Task: estimate the r2SCAN result for O at the Σ11 (332)[1-10] symmetric tilt grain boundary in fcc Cu (interstitial, 0.83 solute atoms per nm²).
Answer: minimum O-Cu internuclear distance 2.08 Å, Bader charge on the oxygen solute -1.12 e and Δδn (normal expansion, relative to clean GB) 0.02 Å